half-Heusler GeHfPt, (110) face, 10.8-Å-thick slab by GGA-PBEsol => E_vac − E_CBM 4.25 eV
Al2NP in R3m, no. 160, (11-20) face, 5.2-Å-thick slab by HSE => E_vac − E_CBM 4.08 eV
ordered InSe0.5S0.5 in R3m, no. 160, freestanding sheet, 2-layer-thick film by RPBE+D3 (remark: doubtful) => E_vac − E_CBM 4.71 eV
Bi2O6Sr in P-31m, no. 162, (11-20) face, 11.1-Å-thick slab by GGA-PBEsol => E_vac − E_CBM 6.10 eV
LiO2Sc in P4_12_12, no. 92, (001) face, 9.9-Å-thick slab by HSE => E_vac − E_CBM 1.34 eV
diamond (C), (111) face, film thickness: 10.3 Å, termination: H by r²SCAN+rVV10 => E_vac − E_CBM 0.55 eV
BiSbSnTe4 in R3m, no. 160, freestanding sheet, 1 ML by LDA => E_vac − E_CBM 4.45 eV
O2Si, (010)-cut slab, with a thickness of about 9 Å by GGA-PBE => E_vac − E_CBM 4.99 eV
SSe5Sn3 in R3, no. 146, freestanding sheet, 1 ML by PBE+D3(BJ) (remark: doubtful) => E_vac − E_CBM 5.21 eV
As2Ba2Cd in Cmc2_1, no. 36, (100) face, 9.1-Å-thick slab by PBE+D3 => E_vac − E_CBM 2.86 eV
vacancy-ordered double perovskite Cl6PdRb2 in Fm-3m, no. 225, (111) face, 17.1-Å-thick slab by r²SCAN => E_vac − E_CBM 5.47 eV
InS in P63/mmc, sheet, 4 layers by GGA-PBE => E_vac − E_CBM 4.56 eV
Cd2ZnTe3 in I-4m2, (100) surface, 6.7 Å film by GGA-PBEsol => E_vac − E_CBM 3.70 eV
CrO4Pb in P2_1/c, no. 14, (001) face, 6.9-Å-thick slab by AM05 (remark: doubtful) => E_vac − E_CBM 5.17 eV
beta-MgCl2 in P-3m1, sheet, 1 layer by HSE06@PBE => E_vac − E_CBM 1.78 eV
ordered In0.5Ga0.5S in R3m, no. 160, freestanding sheet, 2-layer-thick film by vdW-DF (remark: doubtful) => E_vac − E_CBM 4.89 eV
Al2As3GaIn3P3 in Cm, no. 8, (010) face, 18.4-Å-thick slab by PBE0@PBE => E_vac − E_CBM 3.58 eV
N5Ta3 in Cmcm, no. 63, (001) face, 15.4-Å-thick slab by BLYP => E_vac − E_CBM 3.28 eV
CaFH in F-43m, no. 216, (110) face, 11.6-Å-thick slab by GGA-PBE => E_vac − E_CBM 1.00 eV
AlN, (10-10) face, 16.3-Å-thick slab by HSE06@PBE => E_vac − E_CBM 2.49 eV; vs expt.: AlN (P63mc): electron affinity = 1.9 eV
Br2Pb in P-3m1, no. 164, freestanding sheet, 1 ML by PBE0@PBE => E_vac − E_CBM 3.60 eV
NbO5V in Cm, no. 8, (010) face, 5.5-Å-thick slab by r²SCAN+rVV10 => E_vac − E_CBM 4.79 eV
Al2As2In3P3 in Cm, no. 8, (010) face, 4.1-Å-thick slab by HSE06@PBE => E_vac − E_CBM 3.37 eV
ordered Zr0.5Ti0.5S2 in P2_1/m, no. 11, (010) face, 7.5-Å-thick slab by GGA-PBEsol => E_vac − E_CBM 5.29 eV